Computed values

HSE predicts that La2CoGa in R3m has a mean Fermi velocity ⟨v_F⟩ of 2.237 10⁵ m/s.
GGA-PBEsol gives Y2PdAg in P4/mmm (+2% biaxial strain in the (110) plane) a lowest Γ-point phonon frequency excluding acoustic modes (imaginary reported as negative) of 71.99 cm^-1.
rVV10 predicts that Sb3AsS2Se4 in Cm has an E_form of -0.26 eV/atom.
HSE gives MgZn5SSe5 in Cm an E_form of -0.83 eV/atom.
r²SCAN predicts that Ti6Ga2C in P4/mmm has an electronic density of states near the Fermi level (within about 0.2 eV) of 0.946 states/eV per atom.
MGGAC gives Sr3Zn3Bi2AsH3 in R3 a harmonic mean of the directional hole effective masses of 0.192 mₑ.
GGA-PBEsol predicts that Be2ZnCd3Te6 in P1 has a volume of 28.5 Å3/atom.
r2SCAN+D3(BJ) predicts that TaCuAl in Imma has an electronic density of states near the Fermi level (within about 0.4 eV) of 0.527 states/eV per atom.